First-principles data

[DFT-r2SCAN] Y3Ge4 [Cmcm]: mean Bader atomic volume of yttrium = 16.5 Å³, mean Bader atomic volume of germanium = 26.4 Å³
[DFT-r2SCAN] Mg2RuIn [Immm]: mean Bader atomic volume of magnesium = 6.5 Å³, mean Bader atomic volume of ruthenium = 34.1 Å³, mean Bader atomic volume of indium = 24.1 Å³